With DD-r2SCAN, we obtain for Sb on Ga's site in zinc-blende GaAs (space group F-43m) (net spin 0 μB at charge +2 and 1 μB at charge +1) (remark: from an extrapolated curve; such barriers missed their lab check, and real ones can be far lower) a classical activation energy for electron capture at charge +2, from the CC diagram of 0.34 eV.
Calculations on the complex formed by an O vacancy and an O vacancy in baddeleyite-type HfO2 (on the O site with 4 Hf neighbours at a mean 2.20 Å and the O site with 4 Hf neighbours at a mean 2.20 Å, net spin 0 μB at charge 0 and 1 μB at charge -1, in a metastable form at charge 0) with DD-r2SCAN (remark: such barriers missed their lab check, and real ones can be far lower) yield a classical activation energy for electron capture at charge 0, from the CC diagram of 0.10 eV and a ΔE_b for e⁻ capture (Marcus), initial charge state 0 of 0.09 eV.